Calculated properties

compound  space group  method  remark  result
FePd7 intermetallic  P63/mmc, #194  r2SCAN  -  largest atom-resolved magnetic moment 3.63 Bohr magnetons; volume magnetization μ_0M 0.59 T; modulus of the electron spin polarization P(E_F) 78 %; energy change from FM to the most stable non-FM ordering 82 meV per magnetic atom
K2MnPdCl6  I4/m  r2SCAN+U  -  largest atom-resolved magnetic moment 4.38 Bohr magnetons; volume magnetization μ_0M 0.00 T; energy change from FM to the most stable non-FM ordering -6 meV per magnetic atom
BaHgGa intermetallic  P63/mmc, #194  r2SCAN+rVV10  -  largest atom-resolved magnetic moment 0.14 Bohr magnetons; volume magnetization μ_0M 0.08 T; modulus of the electron spin polarization P(E_F) 13 %; energy change from FM to the most stable non-FM ordering 16 meV per magnetic atom
bismuth chromium oxide BiCr2O6  P-31m, #162  r2SCAN+U  -  largest atom-resolved magnetic moment 1.69 Bohr magnetons; volume magnetization μ_0M 0.34 T; modulus of the electron spin polarization P(E_F) 93 %; energy change from FM to the most stable non-FM ordering 25 meV per magnetic atom
χ-WCo3  -  PBE  -  largest atom-resolved magnetic moment 0.39 Bohr magnetons; volume magnetization μ_0M 0.23 T; modulus of the electron spin polarization P(E_F) 46 %; energy change from FM to the most stable non-FM ordering 8 meV per magnetic atom
CoPtS2Br2  R-3m, #166  r2SCAN+rVV10  the magnetic order is undecided  largest atom-resolved magnetic moment 2.56 Bohr magnetons; volume magnetization μ_0M 0.27 T; energy change from FM to the most stable non-FM ordering 0.0 meV per magnetic atom
lanthanum copper iron oxide La2CuFeO6  R-3, #148  r2SCAN+U  -  largest atom-resolved magnetic moment 3.75 Bohr magnetons; volume magnetization μ_0M 0.30 T
GdMg4Tl3  P4/mmm  r2SCAN  -  largest atom-resolved magnetic moment 7.38 Bohr magnetons; volume magnetization μ_0M 0.00 T; modulus of the electron spin polarization P(E_F) 0.0 %; energy change from FM to the most stable non-FM ordering -65.1 meV per magnetic atom
Cu3Ru4O12  Cmmm  r2SCAN  -  largest atom-resolved magnetic moment 0.98 Bohr magnetons; volume magnetization μ_0M 0.00 T; energy change from FM to the most stable non-FM ordering -73 meV per magnetic atom
lithium vanadium oxide LiV3O6  P1, #1  r2SCAN+U  -  largest atom-resolved magnetic moment 1.11 Bohr magnetons; volume magnetization μ_0M 0.48 T; energy change from FM to the most stable non-FM ordering 28 meV per magnetic atom
CsCrF6  R3m  r2SCAN+U  the magnetic order is undecided  largest atom-resolved magnetic moment 0.86 Bohr magnetons; volume magnetization μ_0M 0.06 T; energy change from FM to the most stable non-FM ordering 0.0 meV per magnetic atom
sodium titanium bromide Na2Ti3Br8  R-3m, #166  r2SCAN+rVV10  -  largest atom-resolved magnetic moment 1.56 Bohr magnetons; volume magnetization μ_0M 0.07 T; energy change from FM to the most stable non-FM ordering -22 meV per magnetic atom